Relaxed structures from a DFT study of these cases:
- C on O's site with added H near the interface of amorphous Al2O3 on amorphous InGaZn4O7
- C on O's site near the interface of amorphous Al2O3 on amorphous InGaZn4O7

They can include metastable forms and reference structures, such as a clean host or a free molecule. Learned potentials proposed many of the starting structures, and made any amorphous part.

A periodic cell (Al52CGa11HIn11O154Zn44, charge +7), relaxed in r2SCAN:
274
Lattice="11 0 0 0 11 0 0 0 25.5228" pbc="T T T"
Al 3.769 1.367 0.06
Zn 3.727 4.405 0.099
O 5.681 3.959 0.202
O 8.682 7.728 0.186
Zn 0.702 1.368 0.282
Al 10.833 4.601 0.404
Zn 2.319 7.04 0.435
Zn 5.215 8.645 0.423
Zn 10.622 7.886 0.464
Ga 6.759 0.493 0.568
O 7.118 9.723 0.599
In 7.675 5.799 0.707
O 3.322 8.867 0.786
Zn 8.694 2.344 1.443
O 3.06 5.609 1.416
O 6.101 7.181 1.446
O 4.01 1.901 1.716
O 10.493 1.575 1.817
O 7.816 3.997 2.084
O 0.965 7.602 2.092
In 7.804 8.422 2.142
O 6.939 1.38 2.159
O 10.93 4.483 2.186
In 5.772 3.198 2.29
Zn 4.521 6.538 2.365
Zn 1.441 5.686 2.589
O 8.806 6.595 2.595
Zn 2.431 8.932 2.601
Zn 10.659 10.886 2.723
Ga 3.082 0.974 3.038
O 9.569 9.323 2.971
O 1.682 10.703 2.957
Zn 0.357 2.775 3.192
O 4.867 4.862 3.279
Zn 10.511 7.632 3.471
O 3.811 7.908 3.614
O 6.97 9.57 3.637
In 8.952 4.812 3.671
Zn 6.305 0.614 3.846
O 2.169 2.402 3.841
O 4.39 10.968 3.844
O 5.43 2.508 4.383
Zn 5.272 8.999 4.386
O 1.929 5.438 4.479
In 3.442 3.843 4.62
Ga 8.648 9.973 4.608
O 10.271 0.138 4.744
O 10.151 3.328 4.714
Zn 5.731 5.752 4.737
O 0.899 8.396 4.836
Zn 1.069 10.365 4.936
Zn 2.562 7.281 4.993
O 9.928 6.319 5.12
O 7.675 0.431 5.305
O 7.536 5.017 5.276
O 6.283 7.368 5.521
Zn 4.232 0.485 5.722
Zn 9.342 1.599 5.757
In 0.32 4.81 5.752
Ga 8.041 6.834 5.944
O 8.814 8.627 5.902
In 6.367 3.281 6.132
O 4.628 4.714 6.069
O 2.342 0.16 6.171
O 5.142 9.79 6.216
In 10.693 7.953 6.519
O 1.678 3.542 6.68
O 3.133 7.688 6.798
Zn 6.676 10.87 6.877
Zn 1.411 1.605 6.983
Zn 5.098 8.059 6.985
O 5.317 1.487 7.071
O 8.016 2.379 7.083
Zn 2.655 9.563 7.343
O 10.575 1.338 7.507
O 0.371 6.095 7.537
O 8.415 6.752 7.831
O 0.761 9.146 7.773
Zn 4.712 5.313 7.898
O 6.134 4.042 8.242
Zn 2.064 6.889 8.173
Zn 9.468 2.598 8.392
Zn 10.768 10.64 8.415
Zn 4.087 1.067 8.498
Ga 1.981 3.833 8.475
O 5.503 7.101 8.587
Zn 6.668 2.178 8.66
O 6.898 10.217 8.694
O 2.504 2.066 8.772
O 3.072 5.235 8.944
Zn 7.326 5.367 8.857
Zn 10.01 5.768 8.906
O 3.657 10.21 8.891
In 7.649 8.274 9.194
O 8.933 4.191 9.306
O 9.348 9.692 9.514
O 0.82 3.775 9.898
O 2.26 7.706 9.934
O 5.448 1.285 10.007
O 8.313 1.713 9.97
O 0.78 0.025 10.126
Zn 4.376 7.494 10.065
Zn 5.385 10.247 10.125
Ga 8.098 10.9 10.251
O 7.37 6.613 10.473
O 10.187 6.828 10.525
In 2.463 9.817 10.611
In 1.641 1.873 10.734
Ga 8.214 3.344 10.932
Zn 3.077 5.115 10.931
Ga 0.862 7.236 11.017
Zn 10.509 9.869 11.086
O 6.427 3.731 11.19
O 7.055 9.657 11.175
O 4.325 9.045 11.258
Ga 5.143 2.428 11.377
O 3.492 3.311 11.559
Zn 0.03 4.349 11.577
O 2.971 0.547 11.742
Zn 6.162 5.582 11.668
O 4.419 6.288 11.687
Zn 8.735 6.497 11.849
O 9.178 4.568 11.925
O 1.438 5.76 12.047
O 0.731 8.76 12.038
O 9.219 10.88 12.113
O 0.233 2.443 12.229
Zn 4.46 7.976 12.819
Ga 9.782 1.441 12.875
O 8.137 2.312 12.948
Zn 7.761 9.635 12.945
O 5.211 1.632 13.124
Al 3.632 0.701 13.343
O 7.238 5.847 13.34
Zn 3.356 3.376 13.466
Al 1.792 6.311 13.715
Zn 8.457 4.269 13.75
O 2.81 7.707 13.829
Zn 10.806 8.545 13.775
O 8.838 8.277 13.88
Ga 6.868 1.588 14.118
O 2.619 1.812 14.249
Zn 0.869 2.704 14.205
O 3.991 10.232 14.222
O 2.444 4.789 14.329
O 10.242 4.105 14.421
O 5.612 8.039 14.409
O 10.489 1.31 14.543
O 6.86 10.623 14.473
O 0.403 6.851 14.614
O 6.52 3.507 14.723
Al 6.238 6.411 14.658
O 1.063 9.82 14.683
Al 2.681 9.144 14.821
C 5.466 3.889 15.311
H 2.474 4.814 15.306
O 5.098 5.126 15.28
Al 5.356 9.658 15.314
Al 0.086 0.029 15.484
Al 8.346 7.941 15.547
O 7.802 1.498 15.814
O 4.679 3.035 15.872
O 9.571 10.13 15.994
Al 10.357 3.863 16.081
O 7.255 6.612 16.075
Al 7.865 10.738 16.104
O 1.021 3.242 16.32
Al 0.443 6.839 16.367
O 3.59 8.916 16.351
O 7.086 9.032 16.468
O 9.689 7.567 16.615
O 5.377 0.06 16.697
O 2.029 5.946 16.712
O 8.767 3.763 16.928
O 0.682 0.468 17.031
Al 4.862 1.756 17.109
O 0.924 8.431 17.141
O 10.704 5.327 17.202
Al 10.31 9.108 17.255
Al 1.523 1.903 17.427
Al 7.953 2.18 17.446
Al 3.535 6.066 17.71
Al 6.642 7.375 17.715
Al 2.534 8.855 17.779
O 7.763 0.12 17.927
O 3.268 1.598 17.888
Al 1.341 4.623 17.913
Al 8.994 5.298 17.861
O 6.253 2.515 18.056
O 5.254 6.276 18.164
Al 6.163 10.385 18.203
O 3.126 4.431 18.286
O 7.882 6.441 18.601
O 0.851 3.001 18.706
O 2.92 7.391 18.692
O 9.135 1.891 18.794
O 5.922 8.753 18.837
O 9.711 9.517 18.813
O 2.491 10.187 18.892
Al 9.17 0.171 19.339
Al 3.492 0.57 19.38
O 9.38 4.543 19.435
O 5.261 0.292 19.463
Al 10.262 3.011 19.504
Al 6.011 3.063 19.734
O 1.312 5.325 19.83
Al 2.994 4.19 20.05
Al 5.491 5.94 19.968
O 6.671 4.653 20.085
O 4.259 2.921 20.222
O 0.933 8.507 20.198
Al 10.199 8.544 20.19
O 10.85 0.396 20.277
Al 8.292 5.655 20.341
Al 2.217 7.179 20.34
Al 1.346 10.272 20.445
O 9.459 7.048 20.504
Al 5.189 8.646 20.548
O 3.913 5.608 20.633
O 7.973 10.853 20.612
O 2.556 0.572 20.86
O 6.107 7.189 21.045
O 3.478 8.396 21.023
Al 6.358 0.366 21.094
O 6.344 2.125 21.18
O 10.792 3.022 21.15
Al 0.714 4.547 21.405
O 9.73 9.249 21.718
O 5.53 9.919 21.67
O 2.372 3.922 21.766
Al 0.023 1.368 21.869
Al 4.743 2.58 21.966
O 8.514 5.619 22.134
O 1.987 6.598 22.05
Al 9.195 7.347 22.27
Al 8.6 10.497 22.317
O 1.012 10.323 22.405
Al 3.512 5.365 22.528
O 9.44 1.139 22.611
Al 2.57 0.406 22.663
O 4.289 1.086 22.722
O 4.931 4.104 22.827
Al 3.187 8.1 22.79
O 7.005 0.343 22.981
O 1.374 1.762 23.005
O 10.941 4.9 22.958
O 7.778 8.044 22.988
O 4.419 6.848 23.089
Al 6.169 7.255 23.107
O 10.629 7.548 23.291
O 7.726 3.405 23.429
Al 9.127 4.609 23.415
Al 5.238 10.511 23.443
Al 10.777 9.367 23.455
O 3.398 9.869 23.474
Al 8.079 1.688 23.61
Al 0.99 6.382 23.666
Al 1.841 3.307 23.863
O 2.448 5.064 24
O 9.121 9.971 23.979
Al 6.23 4.264 24.058
O 5.877 8.859 24.122
O 6.714 5.929 24.216
O 2.121 7.854 24.191
Al 7.852 8.902 24.615
O 3.301 2.766 24.694
Al 2.266 9.597 25.025
O 5.178 0.395 25.11
O 0.468 9.514 25.135
O 0.615 3.209 25.176
O 9.229 4.729 25.182
O 8.114 1.476 25.321
O 2.308 0.372 25.421
O 0.51 6.148 25.421

A periodic cell (Al52CGa11HIn11O154Zn44, charge +7), relaxed in r2SCAN:
274
Lattice="11 0 0 0 11 0 0 0 25.5228" pbc="T T T"
Al 3.75 1.36 0.024
Zn 3.71 4.435 0.134
Zn 0.667 1.355 0.236
O 5.671 3.983 0.197
O 8.634 7.702 0.18
Al 10.777 4.609 0.442
Zn 5.182 8.649 0.404
Zn 2.283 7.013 0.461
Zn 10.564 7.889 0.534
Ga 6.736 0.467 0.593
O 7.08 9.694 0.601
In 7.603 5.763 0.692
O 3.289 8.848 0.804
O 6.055 7.165 1.428
Zn 8.678 2.322 1.462
O 3.024 5.606 1.474
O 3.996 1.859 1.699
O 10.479 1.55 1.81
O 7.788 3.97 2.093
O 0.938 7.594 2.139
In 7.768 8.39 2.138
O 6.923 1.357 2.18
O 10.876 4.48 2.23
In 5.746 3.172 2.284
Zn 4.499 6.53 2.387
Zn 1.403 5.676 2.623
O 8.769 6.578 2.605
Zn 2.413 8.909 2.623
Zn 10.643 10.856 2.704
O 1.667 10.688 2.95
Ga 3.069 0.959 3.032
O 9.545 9.298 2.96
Zn 0.345 2.747 3.187
O 4.863 4.843 3.284
Zn 10.48 7.616 3.504
O 3.793 7.893 3.643
O 6.952 9.54 3.642
In 8.947 4.788 3.661
O 2.16 2.389 3.839
O 4.371 10.947 3.845
Zn 6.285 0.588 3.854
O 5.396 2.484 4.39
Zn 5.251 8.988 4.39
O 1.918 5.42 4.503
In 3.434 3.831 4.629
Ga 8.634 9.946 4.602
O 10.256 0.112 4.731
O 10.144 3.297 4.725
Zn 5.734 5.732 4.735
O 0.883 8.382 4.869
Zn 1.055 10.349 4.928
Zn 2.543 7.262 5.019
O 9.921 6.295 5.128
O 7.663 0.406 5.301
O 7.534 4.986 5.275
O 6.285 7.341 5.54
Zn 4.218 0.48 5.717
Zn 9.333 1.578 5.736
In 0.308 4.782 5.762
Ga 8.046 6.8 5.943
O 8.809 8.603 5.901
In 6.359 3.26 6.126
O 4.634 4.7 6.078
O 2.329 0.132 6.174
O 5.124 9.78 6.219
In 10.678 7.925 6.547
O 1.688 3.524 6.679
O 3.138 7.661 6.82
Zn 6.667 10.849 6.873
Zn 1.407 1.592 6.971
Zn 5.091 8.045 6.979
O 5.31 1.469 7.074
O 8.008 2.351 7.075
Zn 2.657 9.542 7.342
O 10.575 1.29 7.494
O 0.384 6.065 7.546
O 8.445 6.713 7.829
O 0.78 9.075 7.818
Zn 4.761 5.328 7.899
O 6.155 4.025 8.246
Zn 2.055 6.892 8.206
Zn 9.462 2.542 8.375
Zn 10.774 10.593 8.395
Zn 4.086 1.023 8.498
Ga 2.034 3.83 8.462
O 5.537 7.14 8.61
O 2.507 2.042 8.744
Zn 6.663 2.145 8.651
O 6.884 10.194 8.689
Zn 7.399 5.3 8.844
O 3.122 5.234 8.934
Zn 10.067 5.735 8.944
O 3.649 10.173 8.909
In 7.591 8.219 9.165
O 8.992 4.139 9.313
O 9.334 9.616 9.465
O 0.916 3.811 9.923
O 5.447 1.257 10.001
O 8.314 1.661 9.954
O 2.29 7.643 9.992
Zn 4.393 7.485 10.091
Zn 5.376 10.224 10.142
O 0.767 10.978 10.112
Ga 8.097 10.836 10.215
O 7.419 6.547 10.46
O 10.283 6.74 10.594
In 2.451 9.781 10.628
In 1.639 1.833 10.683
Ga 8.244 3.288 10.929
Zn 3.102 5.114 10.921
Zn 10.5 9.751 11.019
Ga 0.943 7.168 11.142
O 6.46 3.696 11.2
O 7.046 9.595 11.159
O 4.317 9.034 11.295
Ga 5.166 2.402 11.373
O 3.515 3.284 11.501
Zn 0.077 4.34 11.587
O 2.95 0.527 11.743
Zn 6.207 5.549 11.675
O 4.466 6.261 11.704
Zn 8.776 6.432 11.833
O 9.217 4.505 11.925
O 0.753 8.754 12.049
O 9.209 10.8 12.035
O 0.212 2.382 12.151
O 1.514 5.704 12.18
Ga 9.785 1.348 12.784
Zn 4.454 7.941 12.842
O 8.166 2.265 12.915
Zn 7.765 9.584 12.925
O 5.23 1.565 13.094
Al 3.633 0.681 13.334
Zn 3.225 3.406 13.349
O 7.325 5.832 13.348
Zn 8.538 4.214 13.744
Zn 10.836 8.526 13.781
Al 1.858 6.232 13.896
O 2.842 7.672 13.895
O 8.861 8.329 13.944
Ga 6.886 1.555 14.066
Zn 0.825 2.598 14.114
O 2.623 1.814 14.227
O 3.996 10.231 14.258
O 10.489 1.205 14.448
O 10.332 3.993 14.412
O 5.655 8.061 14.412
O 2.486 4.674 14.5
O 6.891 10.627 14.474
O 6.498 3.476 14.633
O 0.388 6.852 14.637
Al 6.339 6.456 14.652
O 1.093 9.798 14.719
Al 2.708 9.118 14.883
C 5.482 3.91 15.23
O 5.176 5.155 15.245
Al 5.389 9.669 15.313
Al 0.092 0.009 15.476
Al 8.397 8.041 15.619
O 7.82 1.558 15.792
O 4.662 3.086 15.837
O 9.55 10.177 16.024
Al 10.431 3.971 16.098
O 7.301 6.691 16.096
Al 7.857 10.803 16.11
O 1.092 3.205 16.343
Al 2.364 4.48 16.264
O 2.208 6.256 16.449
Al 0.456 6.94 16.411
O 3.613 8.968 16.433
O 7.097 9.107 16.544
O 5.45 0.099 16.664
O 9.703 7.688 16.721
O 8.806 3.8 16.902
O 0.62 0.502 17.04
Al 4.803 1.708 16.988
O 10.688 5.44 17.037
O 0.936 8.547 17.185
Al 10.33 9.232 17.325
Al 8.178 2.166 17.428
Al 1.516 1.877 17.532
H 6.207 3.65 17.678
Al 3.515 6.292 17.705
O 3.273 1.583 17.785
Al 9.073 5.398 17.809
Al 6.658 7.457 17.759
O 7.775 0.321 17.944
O 3.232 4.511 17.854
Al 2.524 8.987 17.862
O 6.225 2.733 18.015
O 5.231 6.412 18.173
Al 6.2 10.482 18.241
O 7.864 6.433 18.587
O 9.418 1.97 18.738
O 2.824 7.472 18.741
O 5.931 8.863 18.893
O 9.699 9.64 18.87
O 1.219 2.883 18.958
O 2.517 10.321 18.981
Al 9.282 0.303 19.444
O 5.298 0.513 19.392
O 9.43 4.599 19.369
Al 3.483 0.799 19.491
Al 10.51 3.196 19.477
Al 2.655 4.113 19.557
Al 5.771 3.086 19.871
O 6.574 4.639 20.023
O 1.304 5.298 20
Al 5.384 5.939 19.972
O 3.959 2.813 20.061
O 0.907 8.516 20.237
Al 10.175 8.602 20.213
Al 8.303 5.653 20.29
O 10.888 0.414 20.416
Al 2.135 7.088 20.373
O 3.784 5.438 20.452
O 9.382 7.12 20.477
O 7.97 0.048 20.629
Al 5.12 8.678 20.57
Al 1.396 10.263 20.57
O 2.573 0.579 21.004
O 6.003 7.192 21.044
Al 6.323 0.478 21.138
O 3.418 8.35 21.06
O 10.811 3.116 21.185
O 6.009 2.19 21.309
Al 0.841 4.563 21.564
O 5.436 10.029 21.617
O 9.68 9.293 21.734
Al 10.962 1.49 21.91
Al 4.24 2.656 22.02
O 2.444 3.754 22.038
O 8.545 5.587 22.084
O 1.949 6.493 22.101
Al 9.159 7.34 22.251
Al 8.584 10.557 22.339
O 1.056 10.187 22.499
Al 3.46 5.335 22.566
O 9.398 1.195 22.658
Al 2.473 0.372 22.826
O 4.866 4.134 22.81
Al 3.156 8.093 22.827
O 4.133 1.136 22.904
O 6.963 0.37 22.98
O 7.742 8.013 22.974
O 1.242 1.72 23.129
O 10.95 4.864 23.067
O 4.376 6.827 23.082
Al 6.126 7.241 23.095
O 10.59 7.529 23.278
O 7.691 3.419 23.422
Al 9.103 4.607 23.423
Al 10.738 9.34 23.492
O 3.41 9.815 23.52
Al 5.177 10.534 23.452
Al 8.018 1.715 23.643
Al 0.948 6.379 23.737
Al 1.794 3.337 23.919
Al 6.176 4.251 24.016
O 9.076 9.971 23.991
O 2.424 5.118 24.112
O 5.855 8.86 24.092
O 6.687 5.911 24.177
O 2.069 7.844 24.213
Al 7.811 8.879 24.603
O 3.253 2.803 24.755
Al 2.224 9.559 25.043
O 5.163 0.366 25.139
O 9.182 4.72 25.195
O 0.419 9.493 25.188
O 2.285 0.359 25.32
O 8.068 1.475 25.342
O 0.59 3.226 25.253
O 0.444 6.169 25.482

A periodic cell (Al52CGa11HIn11O154Zn44, charge +7), relaxed in r2SCAN:
274
Lattice="11 0 0 0 11 0 0 0 25.5228" pbc="T T T"
Al 3.749 1.369 0.039
Zn 3.701 4.438 0.094
Zn 0.669 1.367 0.211
O 5.663 3.983 0.192
O 8.632 7.706 0.199
Al 10.793 4.603 0.419
Zn 5.185 8.655 0.419
Zn 2.308 7.016 0.452
Zn 10.576 7.891 0.489
Ga 6.738 0.479 0.582
O 7.081 9.706 0.621
In 7.602 5.773 0.678
O 3.3 8.86 0.814
Zn 8.681 2.344 1.443
O 6.067 7.169 1.449
O 3.03 5.599 1.465
O 3.998 1.885 1.709
O 10.479 1.564 1.8
O 7.783 3.99 2.086
O 0.943 7.6 2.132
In 7.774 8.4 2.147
O 6.924 1.372 2.174
O 10.882 4.476 2.212
In 5.744 3.181 2.267
Zn 4.498 6.528 2.373
Zn 1.4 5.682 2.596
O 8.791 6.601 2.637
Zn 2.413 8.913 2.61
Zn 10.637 10.872 2.69
Ga 3.064 0.96 3.015
O 9.544 9.319 2.977
O 1.663 10.691 2.954
Zn 0.348 2.752 3.172
O 4.867 4.845 3.282
Zn 10.48 7.623 3.476
In 8.948 4.791 3.649
O 3.794 7.89 3.638
O 6.954 9.547 3.659
Zn 6.298 0.589 3.836
O 2.156 2.383 3.843
O 4.375 10.945 3.821
O 5.385 2.48 4.392
Zn 5.238 9 4.372
O 1.913 5.421 4.486
In 3.434 3.835 4.606
Ga 8.641 9.955 4.614
O 10.259 0.128 4.743
O 10.143 3.305 4.714
Zn 5.74 5.743 4.72
O 0.886 8.389 4.86
Zn 1.058 10.358 4.907
Zn 2.541 7.258 5.001
O 9.911 6.306 5.148
O 7.661 0.414 5.313
O 7.533 4.986 5.269
O 6.298 7.344 5.536
Zn 4.228 0.506 5.679
Zn 9.33 1.594 5.733
In 0.305 4.79 5.744
Ga 8.058 6.8 5.938
O 8.807 8.621 5.932
In 6.358 3.272 6.112
O 4.635 4.704 6.066
O 2.339 0.142 6.16
O 5.086 9.774 6.218
In 10.689 7.932 6.53
O 1.678 3.522 6.655
O 3.139 7.646 6.81
Zn 1.39 1.595 6.931
Zn 6.648 10.816 6.854
Zn 5.091 8.021 6.955
O 5.327 1.464 7.06
O 8.029 2.401 7.067
Zn 2.681 9.54 7.294
O 10.572 1.296 7.511
O 0.379 6.066 7.54
O 8.428 6.704 7.836
O 0.799 9.065 7.821
Zn 4.728 5.314 7.883
Zn 2.034 6.916 8.2
O 6.117 4.013 8.277
Zn 4.071 1.013 8.444
Zn 9.478 2.572 8.386
Ga 1.999 3.828 8.439
Zn 10.766 10.579 8.371
Zn 6.692 2.127 8.6
O 5.542 7.123 8.6
O 2.507 2.047 8.724
O 6.878 10.197 8.686
Zn 7.349 5.32 8.846
O 3.082 5.23 8.914
Zn 10.046 5.736 8.918
O 3.649 10.169 8.887
In 7.599 8.229 9.143
O 8.943 4.162 9.319
O 9.321 9.614 9.463
O 0.795 3.758 9.83
O 5.44 1.262 9.957
O 8.3 1.681 9.963
O 2.305 7.625 10.003
Zn 4.434 7.518 10.087
Zn 5.373 10.228 10.12
O 0.743 10.956 10.098
Ga 8.097 10.851 10.228
O 7.418 6.586 10.484
In 1.583 1.818 10.62
O 10.308 6.712 10.587
In 2.439 9.771 10.585
Ga 8.228 3.319 10.926
Zn 3.13 5.208 10.878
Zn 10.484 9.724 11.015
Ga 5.103 2.489 11.204
O 6.445 3.719 11.244
Ga 0.953 7.167 11.155
O 7.025 9.646 11.182
O 4.307 9.057 11.284
O 3.462 3.323 11.392
Zn 0.072 4.356 11.527
O 2.937 0.534 11.686
Zn 6.232 5.585 11.723
O 4.491 6.293 11.706
Zn 8.796 6.459 11.828
O 9.218 4.526 11.932
O 9.212 10.824 12.005
O 0.741 8.75 12.052
O 0.246 2.418 12.153
O 1.536 5.689 12.176
Ga 9.828 1.357 12.746
Zn 4.477 7.987 12.844
O 8.213 2.3 12.946
Zn 7.768 9.607 12.94
O 5.184 1.611 13.042
Zn 2.975 3.489 13.178
Al 3.522 0.647 13.304
O 7.312 5.802 13.408
H 5.084 2.397 13.6
Zn 8.592 4.277 13.772
Zn 10.844 8.533 13.809
Al 1.883 6.246 13.911
O 2.853 7.693 13.875
O 8.858 8.324 13.931
O 2.615 1.872 14.138
Ga 7.129 1.562 14.216
Zn 0.783 2.583 14.198
O 4.011 10.255 14.244
O 10.497 1.14 14.409
O 5.663 8.081 14.406
O 10.34 3.974 14.475
O 2.514 4.69 14.49
O 6.933 10.697 14.484
O 6.374 3.386 14.639
O 0.4 6.844 14.632
Al 6.302 6.452 14.69
O 1.121 9.814 14.703
Al 2.729 9.125 14.885
C 5.406 3.883 15.306
O 5.17 5.136 15.302
Al 5.404 9.7 15.366
Al 0.102 10.993 15.503
Al 8.37 8.032 15.614
O 7.94 1.557 15.895
O 4.57 3.1 15.92
O 9.582 10.144 16.048
O 7.257 6.706 16.122
Al 10.459 3.965 16.168
Al 7.905 10.796 16.209
O 1.142 3.203 16.339
Al 2.445 4.449 16.267
O 2.264 6.24 16.424
Al 0.491 6.904 16.409
O 3.632 8.995 16.426
O 7.091 9.128 16.481
O 5.474 0.121 16.691
O 9.69 7.633 16.693
O 8.829 3.838 16.936
O 0.658 0.549 17.021
O 10.743 5.435 17.092
O 0.937 8.527 17.148
Al 4.913 1.769 17.151
Al 10.313 9.154 17.338
Al 8.045 2.281 17.532
Al 1.558 1.894 17.568
O 3.309 1.581 17.835
Al 3.508 6.255 17.757
Al 6.644 7.396 17.798
Al 2.52 8.971 17.845
O 3.191 4.502 17.917
Al 9.11 5.407 17.854
O 7.794 0.213 18.005
O 6.282 2.574 18.07
O 5.217 6.384 18.226
Al 6.193 10.448 18.264
O 7.892 6.438 18.607
O 2.799 7.468 18.734
O 9.334 1.967 18.777
O 5.95 8.812 18.88
O 9.706 9.594 18.876
O 1.187 2.883 18.987
O 2.464 10.302 18.952
Al 9.223 0.268 19.415
O 9.444 4.597 19.411
O 5.246 0.366 19.456
Al 3.475 0.726 19.475
Al 10.465 3.145 19.499
Al 2.654 4.108 19.645
Al 5.863 3.096 19.747
O 1.294 5.332 20.034
Al 5.387 5.921 20.02
O 4.025 2.856 20.08
O 6.606 4.662 20.078
O 0.896 8.51 20.239
Al 10.167 8.585 20.24
Al 8.287 5.64 20.319
O 10.856 0.4 20.392
Al 2.129 7.099 20.381
O 3.771 5.474 20.502
O 9.384 7.103 20.513
Al 1.359 10.261 20.541
Al 5.138 8.669 20.573
O 7.961 10.986 20.648
O 2.547 0.569 20.966
O 3.432 8.371 21.041
Al 6.316 0.446 21.129
O 6.018 7.189 21.068
O 6.098 2.183 21.214
O 10.765 3.084 21.21
Al 0.768 4.543 21.543
O 5.482 9.977 21.661
O 9.687 9.283 21.761
Al 10.964 1.446 21.909
Al 4.415 2.631 21.94
O 2.379 3.807 21.993
O 8.523 5.594 22.117
O 1.972 6.59 22.128
Al 9.159 7.333 22.282
Al 8.57 10.541 22.349
Al 3.451 5.341 22.526
O 1.044 10.208 22.482
O 9.403 1.171 22.669
Al 2.503 0.375 22.766
O 4.183 1.126 22.82
O 4.87 4.124 22.794
Al 3.139 8.084 22.81
O 6.958 0.379 22.991
O 7.741 8.017 22.995
O 1.27 1.706 23.111
O 10.932 4.9 23.055
O 4.377 6.831 23.085
Al 6.121 7.248 23.097
O 10.586 7.541 23.317
O 7.688 3.417 23.429
Al 9.101 4.602 23.427
Al 10.734 9.358 23.488
O 3.4 9.837 23.515
Al 5.188 10.528 23.451
Al 8.023 1.712 23.636
Al 0.959 6.392 23.73
Al 1.822 3.328 23.866
Al 6.171 4.255 24.011
O 9.067 9.973 24.01
O 2.434 5.115 24.09
O 5.857 8.862 24.121
O 6.674 5.916 24.191
O 2.081 7.863 24.239
Al 7.804 8.883 24.616
O 3.265 2.788 24.729
Al 2.232 9.577 25.047
O 5.16 0.383 25.134
O 0.602 3.228 25.208
O 9.186 4.716 25.201
O 0.421 9.517 25.184
O 8.074 1.483 25.341
O 2.293 0.361 25.396
O 0.461 6.165 25.481
